Calculated properties

| Crystal | System | Functional | Remark | Length of the hop over the barrier [Å] | Largest net move of an atom of the glass in the hop over the barrier [Å] | Barrier of that single hop from its shallower side (at coarser settings) [eV] | Barrier of that single hop from its deeper side (at coarser settings) [eV] |
|---|---|---|---|---|---|---|---|
| vitreous GeSe2 | one H2O molecule, at the limiting aperture of a single model cell, centered 1.84 Å from the closest atom of the undeformed glass, with a nearest contact of 2.30 Å from diffusant H to network Se | r2SCAN+rVV10 | a learned potential made the glass; a lower path may be missing | 3.6 | 0.9 | 0.12 | 0.40 |